Calculated properties

When SrSn2Bi2 (P21/m) is calculated with r2SCAN+rVV10, the interband ε2 at 3 eV is 13 and the interband ε2 at 5 eV is 5.1. When La2Pt4Ga3Si (P-4m2) is calculated with r2SCAN, the formation energy per atom is -1.10 eV per atom. When TlMnNpBr6 (P-31c) is calculated with r2SCAN+U+rVV10 shifted to the HSE06 gap, the zero-frequency electronic refractive index is 1.86, the optical permittivity ε_opt is 3.46, the index of refraction at 589 nm is 1.90, the long-wavelength refractive-index anisotropy is 0.036, the Δn(589 nm) is 0.042 and the constringence is 30. We ran r2SCAN on AuSn3P2 (I4/mmm) and found that its maximum ρλ over the transport axes is 14.4 ×10⁻¹⁶ Ω m². We ran r2SCAN on ZnIn4Ga (I422) and found that its intensity reflection coefficient at 450 nm is 89 %, its intensity reflection coefficient at 550 nm is 89 %, its intensity reflection coefficient at 633 nm is 89 % and its intensity reflection coefficient at 650 nm is 89 %. When K3Mg2PaSe6 (C2/m) is calculated with r2SCAN+rVV10, the energy above hull (E_hull) is 0.0 meV per atom, the crystal binding energy relative to isolated atoms is 4.02 eV per atom, the density is 4.49 g/cm³ and the formation energy with SOC is -1.575 eV per atom. When Tl5Ce2F12 (C2/m) is calculated with r2SCAN+U, the site-projected magnetic moment of Ce is 0.49 μ_B. We ran r2SCAN + SOC on C10H11Cl4GaN2 (Cmc21) and found that its hole-band spin splitting is 0.00 meV and its spin splitting of the conduction band is 0.00 meV. We ran r2SCAN on Ti2Ni3Zn (P4/mmm) and found that its interband ε2 at 0.5 eV is 88, its interband ε2 at 0.75 eV is 49, its interband ε2 at 1 eV is 26, its interband ε2 at 1.25 eV is 19, its interband ε2 at 1.5 eV is 19 and its interband ε2 at 2 eV is 14. We ran r2SCAN on MgZr4Ru5 (P4/mmm) and found that its σ_abs/V for a small spherical nanoparticle in water at λ = 400–700 nm is 10 μm²/μm³ and its σ_abs/V for a small spherical nanoparticle in water at λ = 700–1350 nm is 5.6 μm²/μm³. We ran r2SCAN+rVV10 on Tl2DyInI6 (R3) and found that its volume per atom is 44.3 Å³/atom. We ran r2SCAN+U on BaCoO3 (barium cobaltite) (Cmcm) and found that its density-of-states mass of conduction electrons is 3.0 m_0, its conduction band effective density of states Nc at 300 K is 1.3e+20 cm⁻³, its E(next same-spin CB) − E(lowest CB) is 0.54 eV, its hole effective mass mp* is 9.8 m_0, its hole density-of-states effective mass is 14 m_0 and its valence-band effective DOS at 300 K is 1.4e+21 cm⁻³. We ran r2SCAN+U on K2AcPuO6 (P21/c) and found that its K 3p electron count per atom (filled states) is 5.9, its band center ε_3p − E_VBM of occupied K states is -11.94 eV, its Ac 6d electron count per atom (filled states) is 1.1, its band center ε_6d − E_VBM of occupied Ac states is -2.26 eV, its Ac 5f electron count per atom (filled states) is 0.5 and its band center ε_5f − E_VBM of occupied Ac states is -1.66 eV. When Y3AgGa3Ge2 (P-62m) is calculated with r2SCAN, the σ_abs/V for a small spherical nanoparticle in water at λ = 400–700 nm is 12 μm²/μm³ and the σ_abs/V for a small spherical nanoparticle in water at λ = 700–1350 nm is 4.7 μm²/μm³. We ran r2SCAN on Zr2Pd3Au2 (C2/m) and found that its volume per atom is 17.1 Å³/atom. We ran r2SCAN+U on Fr2NiF4 (I4/mmm) and found that its density-of-states mass of conduction electrons is 8.9 m_0, its conduction band effective density of states Nc at 300 K is 6.7e+20 cm⁻³, its E(next same-spin CB) − E(lowest CB) is 0.34 eV, its hole effective mass mp* is 7.0 m_0, its hole density-of-states effective mass is 15 m_0 and its valence-band effective DOS at 300 K is 1.4e+21 cm⁻³.